With rev-vdW-DF2, we obtain for ordered Hf$_{0.75}$Ti$_{0.25}$Se$_{2}$ [R$\bar{3}$m] a density of states within about 0.4 eV of the Fermi level of 0.199 states/eV per atom, a shear modulus (Hill average) of 15.91 GPa, a Young's modulus (Hill average) of 41.04 GPa, an elastic constant C11 of 108.0 GPa, an elastic constant C12 of 22.86 GPa and an elastic constant C13 of 9.58 GPa. With DFT (PBEsol), we obtain for AuPAs [P2$_{1}$3] a bulk modulus of 117 GPa. With r2SCAN+D3(BJ), we obtain for AlSF [P21/m] a density of 2.311 g/cm³, a mean distance to the nearest neighbour of 1.859 Å, a lattice constant a of 4.933 Å, a lattice constant b of 3.609 Å, a lattice constant c of 6.405 Å and a β of the conventional cell of 100.5 °. Calculations on Mg$_{2}$Gd$_{3}$In [Cmmm] with PET-OMat-S (machine-learned potential) yield a volume of 27.8 Å³ per atom. Calculations on Tl3Ga3Se4Te2 [Cm] with rVV10 yield a formation energy of -0.27 eV per atom. Calculations on HfZr$_{6}$In [Amm2] (+1.6% uniaxial deformation along [001]) with HSE12s yield a density of states within about 0.4 eV of the Fermi level of 1.007 states/eV per atom. With HSE06 hybrid DFT, we obtain for BaSrScSbO$_{6}$ [R3] (at the lattice parameters of BaSrScBiO$_{6}$) (remark: doubtful) a hole mass (harmonic mean over directions) of 1.383 m_e. With r2SCAN meta-GGA, we obtain for BaSe$_{2}$Te [P$\bar{4}$2$_{1}$m] a volume of 30.4 Å³ per atom.